formula & symmetry & system & theory & remark & result \\
\hline
orthorhombic Cu$_{2}$MgSiSe$_{2}$S$_{2}$ & Fmm2 & self-localized electron & r2SCAN & no self-trapped carrier was found & trapping energy 0.00 eV \\
(110)-oriented tetragonal Zr$_{2}$Ni$_{2}$Sn surface & P4/mbm & outermost layer a half-occupied layer of Sn, subsurface Zr & r2SCAN & - & mean surface energy 1.84 J/m²; mean tensile surface stress averaged over directions 1.5 N/m \\
4H-silicon carbide & - & La$_\text{i}$ migration, triply positive & r2SCAN & - & migration barrier (within the (0 0 1) plane) 2.70 eV; upper bound on the migration barrier (in all three dimensions) 3.84 eV \\
beta-gallium oxide & C2/m & Si substituting for Ga neighboring S substituting for O & HSE06 & S_O–Si_Ga(+5) has rearranged away from the named sites; S_O–Si_Ga(+5) may not be converged; the host may rearrange around S_O–Si_Ga(+5) & net spin moment (charge +5) 0 μB \\
(010)-oriented triclinic TlBi$_{2}$Cl$_{7}$ surface & P$\bar{1}$ & outermost layer Cl, subsurface Cl and Cl, from the bulk band edges & r2SCAN+rVV10 & - & ionization energy 7.5 eV \\
monoclinic Ca$_{2}$Sb$_{2}$S$_{5}$ & P2$_{1}$/c & Sb on the S site, reduced coordinates (0.12, 0.19, 0.06), position 4e & r2SCAN+rVV10 with HSE06 band edges & - & unpaired electrons (charge +2) 1; unpaired electrons (charge +1) 0.00; unpaired electrons (charge 0) 1; unpaired electrons (charge -1) 0.00 \\
rock-salt CaSe & Fm-3m & Mg on Ca's site, in the growth that favours it most & r2SCAN+rVV10 with HSE06 band edges & - & formation energy with Fermi level at valence band top (charge 0) 0.27 eV \\
monoclinic GaAl$_{7}$N$_{8}$ & Cm & vacant Al site, site multiplicity 4, Wyckoff letter b, coordinates 0.33, 0.25, 0.17 & HSE06 & - & transition level above valence band (-2/-3) 2.89 eV; transition level below conduction band (-2/-3) 2.33 eV \\
(110)-oriented orthorhombic MnTaV$_{2}$O$_{8}$ surface & Cmmm & outermost layer 2 O, subsurface MnTa & r2SCAN & - & work function 6.3 eV \\
bromellite (beryllium oxide) & - & H interstitial neighboring Li substituting for Be & HSE06 & - & net spin moment (charge +1) 1 μB; net spin moment (charge 0) 0 μB; net spin moment (charge -2) 0 μB \\
monoclinic Cu$_{2}$HfTe$_{2}$Se & C2/m & Se on the Te site, 4i site, fractional coordinates 0.42, 0, 0.63, growth regime where this defect forms most readily & r2SCAN with HSE06 band edges & - & formation energy with Fermi level in mid gap 0.16 eV \\
monoclinic Zn$_{4}$V$_{2}$O$_{9}$ & P2$_{1}$ & vacant vanadium site, Wyckoff 2a (0.14, 0.17, 0.0), at the chemical potential limit that most favors the defect & r2SCAN with HSE06 band edges & further charges may be stable & formation energy with Fermi level at valence band top (charge +1) 4.29 eV; formation energy with Fermi level at valence band top (charge 0) 5.76 eV; formation energy with Fermi level at valence band top (charge -1) 7.86 eV; formation energy with Fermi level at valence band top (charge -2) 10.10 eV; formation energy with Fermi level at valence band top (charge -3) 12.49 eV; formation energy with Fermi level at valence band top (charge -4) 14.78 eV \\